Computed values

According to vdW-DF-C09, La$_2$Pd$_2$AlGa$_3$Ge$_2$ (C2) (remark: doubtful: it includes the strain energy of another functional's geometry) has a mixing enthalpy with respect to Imm2 LaPdGa$_2$Ge and Imm2 LaPdAl$_2$Ge of 6.551 meV per atom.